{"formula": "tetragonal SrCa2Au", "sg": "P4/mmm, tetragonal", "case": "nickel incorporated on the gold sublattice (NiAu), 1 out of 8", "xc": "HISS", "density of states within about 0.4 eV of the Fermi energy [states/eV per atom]": 0.728}